DFT results

A surface O atom (bonded to H, and to Al of the adsorbate; accepting an H bond from O; 1.1 Å above the adsorbate-free surface's top heavy atom) beside reacted AlCl (turned into AlClHO (with OH from the slab, on O and Si)) on α-cristobalite SiO2(101) with 4.9 single silanols per nm² (coverage 0.61 per nm²) was studied in PBEsol ΔSCF on r2SCAN+rVV10 geometries (remark: its lab check passed, but had no case like this; other products may be lower), where its E$_B$(O 1s) (adsorbate-free surface E$_{vac}$ = 0, calibrated to one experimental line) equals 537.92 eV and its O 1s chemical shift referenced to the substrate's own O 1s line equals -0.02 eV.